Compound & Space group & System & Method & Remark & ΔE_sub [eV] \\
\hline
AlTa3C2 MAX phase & - & Na_Ta (3-fold site), 1-in-24 replacement & r²SCAN & - & 3.14 \\
In5AuSc & P4/mmm, no. 123 & Al_In (11-fold site), 1-in-20 replacement & SG4 & doubtful: it includes the strain energy of another functional's geometry & 0.06 \\
TlSe-type InGaTe2 & I4/mcm & Pb substituting for In, 1 in 8 & SevenNet-l3i5 (machine-learned potential) & - & 0.03 \\
Cu3N & Pm-3m & Ag substituting for Cu, 1 in 24 & vdW-DF-C09 & doubtful: it includes the strain energy of another functional's geometry & 0.77 \\
SnSi3CGe3 & Pm & P substituting for Ge (site 3 of 6), 1 in 12 & PET-OMAD-S (machine-learned potential) & - & -0.19 \\
Zn2Ag2Ca3P4 & P-3m1, no. 164 & Na_Ca (next to 3 Ag, 6 P and 3 Zn), 1-in-9 replacement & PET-MAD-S 1.6 (machine-learned potential) & - & 1.53 \\
ordered In0.875Ga0.125As0.5Sb0.5 & Pm, no. 6 & P_As (site 4 of 4), 1-in-8 replacement & r2SCAN+D3(BJ)-ATM & - & 0.07 \\
GeAs2Te4 & R-3m & Au substituting for Ge, 1 in 4 & optB88-vdW & - & 0.30 \\
Ru2O5 & C2/c, no. 15 & Cl_O (site 3 of 3), 1-in-20 replacement & DFT-LDA & doubtful: it includes the strain energy of another functional's geometry & 2.55 \\
φ-In2Ag & I4/mcm, no. 140 & W_In, 1-in-16 replacement & GGA-PBEsol & - & 3.45 \\
Mo2ZrB4 & C2/m, no. 12 & Ta_Mo, 1-in-10 replacement & GGA-PBEsol & - & -0.83 \\
c-Zr3N4 & - & K_Zr, 1-in-12 replacement & BEEF-vdW & - & 6.96 \\
CuAu3 & Pm-3m, no. 221 & Co_Au, 1-in-24 replacement & GGA-PBEsol & - & 0.82 \\
ordered Ru2ZnSn0.5Ge0.5 & P4/mmm, no. 123 & Pb_Sn, 1-in-4 replacement & GGA-PBEsol & - & 1.59 \\
SrGe3 & I4/mmm, no. 139 & Si_Ge (site 2 of 2), 1-in-24 replacement & PET-OMAD-S (machine-learned potential) & - & 0.19 \\
Sn3PtIr2La3 & P31m, no. 157 & Bi_Sn, 1-in-9 replacement & r²SCAN & - & 0.36 \\